crystal, system, method, remark, stable charge with the Fermi level at the VBM of amorphous InGaZnO4 [e], stable charge with the Fermi level at the CBM of amorphous InGaZnO4 [e]
H-decorated O vacancy near the interface of amorphous SiO2 on amorphous InGaZnO4 (interface model 2), 0.5 Å into the amorphous InGaZnO4 from interface 2, TASK, one site in one model; shallow levels aren't counted; the passivant doesn't stay bonded at the defect; includes a wider rearrangement of the stack, 3, 1